{"formula": "SiPbN2F2", "sg": "Cmmm", "xc": "GGA-PBEsol", "a [Å]": 6.257, "b-axis lattice constant [Å]": 7.501, "lattice constant c [Å]": 2.989, "D_calc [g/cm3]": 7.135, "mean nearest-neighbour distance [Å]": 1.897}
{"formula": "orthorhombic La2HgPbSi2", "sg": "Imm2", "case": "ε_[100] = +1.5%, uniaxial", "xc": "r²SCAN", "electronic DOS in a window of about ±0.2 eV centered on the Fermi energy [states/eV per atom]": 0.327}